Computed values

## Zr2CoNi (space group P21/m), at 8 GPa
DFT (PBEsol) results
volume: 15.1 Å³ per atom

## Sn2F3Br (space group Cmcm), on the lattice of Sn2F3I
DD-PBE0 results
calculated lowest direct band-gap energy E_dir: 4.657 eV

## Cu2GaAlOSe3 (space group P1), at the lattice parameters of Cu2InAlOSe3
r²SCANh results
calculated lowest direct band-gap energy E_dir: 1.481 eV

## CaBeSbH (space group P3m1)
r2SCAN meta-GGA results
hole eff. mass (directional harmonic avg.): 0.331 m_e

## 2H-BaNiO3, +3% (0001) biaxial strain, out-of-plane dimension fixed
r2SCAN meta-GGA results
mean nearest-neighbour distance: 2.084 Å
minimum first-shell coordination distance d_min of Ba: 2.919 Å
longest center-to-vertex distance in the Ba coordination polyhedron: 3.062 Å

## Sn2GeSiO8 (space group Imm2)
DFT (PBEsol) results
remark: doubtful
lattice thermal conductivity at 300 K, averaged over x, y and z: 7.646 W m-1 K-1
directionally averaged lattice thermal conductivity at 300 K without isotope scattering: 7.739 W m-1 K-1

## V2RhC (space group P6_3/mmc)
DFT (PBEsol) results
formation energy: -0.54 eV/atom

## GaAl3N3P (space group Cm), -1.5% biaxial strain parallel to (010)
r2SCAN meta-GGA results
lowest zone-centre optic mode frequency (negative when imaginary): 148.3 cm-1